Formula	Symmetry	Case	Theory	Remark	Surface energy [J/m²]	lab value
Ca2Ga2S4Se(0001) slab	P-3m1, #164	-	r2SCAN+rVV10	-	0.13	-
Ga2GePr2(010) slab	Immm, #71	-	r2SCAN meta-GGA	-	0.69	-
LuN2W(112) slab	Pnma, #62	-	r2SCAN+rVV10	-	2.42	-
Ca8Ni(100) slab	Fm-3m, #225	no spin	r2SCAN meta-GGA	-	0.52	-
CaNdAlO4	I4mm	(110) surface	r2SCAN+rVV10	-	1.69	-
scheelite O4RbRe(112) slab	-	-	r2SCAN meta-GGA	-	0.19	-
AgCd2InS4(110) slab	I-42m, #121	-	r2SCAN+rVV10	-	0.58	-
ordered Sc0.25Al0.75N(100) slab	Pmn21, #31	-	r2SCAN meta-GGA	-	2.12	-
Cl4LiMgNa(101) slab	Imma, #74	-	r2SCAN meta-GGA	-	0.18	-
Bi3TaO7	P-1	(110) surface	r2SCAN+rVV10	perhaps lowered by a distortion	0.71	-
14H-SiC	P3m1	(10-10) surface	r2SCAN meta-GGA	may be polar	3.76	SiC (phase not stated): mean surface energy = 2.8 J/m² (ceramic)
Sc3IrSi3	Pnma	(102) surface	r2SCAN meta-GGA	-	1.70	-
CuIn5S4Se4(001) slab	C2, #5	-	r2SCAN meta-GGA	-	0.48	-
KLaNbO6Ti(100) slab	F-43m, #216	-	r2SCAN meta-GGA	-	1.16	-
In3Mg2Zr(131) slab	Cmmm, #65	-	r2SCAN meta-GGA	-	0.87	-
CsHgNdSe3(010) slab	Cmcm, #63	-	r2SCAN meta-GGA	-	0.21	-
chalcopyrite BeP2Si(211) slab	-	-	r2SCAN+rVV10	-	1.44	-
Mg4TeSe2S	P-4m2	(201) surface	r2SCAN meta-GGA	-	0.60	-
Co2In5Sc2Zr2(10-2) slab	P2/m, #10	-	r2SCAN meta-GGA	-	1.26	-
LiRh4Sc3(10-10) slab	R-3m, #166	-	r2SCAN meta-GGA	-	1.91	-
Al3La5Ni2(010) slab	Cmcm, #63	no spin	r2SCAN meta-GGA	-	0.91	-
Lu3AlO6	R-3	(11-20) surface	r2SCAN meta-GGA	-	1.65	-
Gd2SiO5	C2/c	(10-1) surface	r2SCAN meta-GGA	perhaps lowered by a distortion	1.01	-
TbOsB2	Pnma	(101) surface	r2SCAN meta-GGA	-	1.90	-
Fe3Ni(001) slab	Cmmm, #65	-	r2SCAN meta-GGA	-	2.45	-
BiSc2Te(10-14) slab	R-3m, #166	-	r2SCAN meta-GGA	-	0.43	-
BiMoO4(1-10) slab	P-1, #2	-	r2SCAN meta-GGA	-	0.47	-
InPSZn(01-18) slab	R3m, #160	-	r2SCAN meta-GGA	-	0.58	-
CuOZr6(1-12) slab	P-1, #2	-	r2SCAN meta-GGA	-	1.61	-
In3GaBi4	P-43m	(111) surface	r2SCAN+rVV10	-	0.43	-
MoN2(0001) slab	P-6m2, #187	-	r2SCAN meta-GGA	-	2.05	-
Sc3In5O12	Ia-3d	(110) surface	r2SCAN meta-GGA	-	0.71	-